Task: estimate the PBE0@PBE result for Ga2BP3 (Imm2) (at 20 GPa).
Answer: calculated minimum direct band gap 2.316 eV

Q: What does GGA-PBE give for Ag3NbSe4 (P-43m)?
A: The B0 is 21 GPa.